First-principles data

| Formula | System | Theory | Remark | Result |
|---|---|---|---|---|
| vapor-phase conversion of SiBr4 and SiH2Cl2 into SiHBr3 and SiHBrCl2 by exchange of ligands | - | ωB97M-V//ωB97X-D3(BJ) | not checked against measurements | reaction enthalpy at 298 K -7.7 kJ/mol; Gibbs energy of reaction at 100 °C and 1 bar -15.9 kJ/mol; Gibbs energy of reaction at 200 °C and 1 bar -18.4 kJ/mol; Gibbs energy of reaction at 300 °C and 1 bar -21.0 kJ/mol; Gibbs energy of reaction at 400 °C and 1 bar -23.6 kJ/mol |
| the gas-phase protolysis Ru(Me-amd)2(CO)2 + HCl → Ru(Me-amd)Cl(CO)2 + HMe-amd | HMe-amd: N,N'-dimethylacetamidine, Me-amd: N,N'-dimethylacetamidinate | ωB97M-V//ωB97X-D3(BJ) (ωB97X-V for some structures) | this method missed its lab check on transition metals' reaction enthalpies | reaction enthalpy at 298 K 28.3 kJ/mol; Gibbs energy of reaction at 100 °C and 1 bar 6.8 kJ/mol; Gibbs energy of reaction at 200 °C and 1 bar -0.4 kJ/mol; Gibbs energy of reaction at 300 °C and 1 bar -7.7 kJ/mol; Gibbs energy of reaction at 400 °C and 1 bar -15.2 kJ/mol |
| gas-phase HF activation by Pt(CH3)2 through oxidative addition to yield PtH(CH3)2F | - | ωB97M-V//ωB97X-D3(BJ) | this method missed its lab check on transition metals' reaction enthalpies | reaction enthalpy at 298 K -23.0 kJ/mol; Gibbs energy of reaction at 100 °C and 1 bar 25.3 kJ/mol; Gibbs energy of reaction at 200 °C and 1 bar 38.6 kJ/mol; Gibbs energy of reaction at 300 °C and 1 bar 52.0 kJ/mol; Gibbs energy of reaction at 400 °C and 1 bar 65.3 kJ/mol |
| gas-phase protolysis Sb(N(CH3)2)3 + N2H4 → Sb(N(CH3)2)2(NH2NH) + HN(CH3)2 | - | r²SCAN-D4//ωB97X-D3(BJ) | - | reaction enthalpy at 298 K -0.8 kJ/mol |